{"compound": "tetragonal PtCoSi4", "space_group": "P4/mmm, #123", "system": "at the lattice parameters of CoNiSi4", "method": "revTPSS", "N(E) within ~0.2 eV of E_F [states/eV per atom]": 0.188}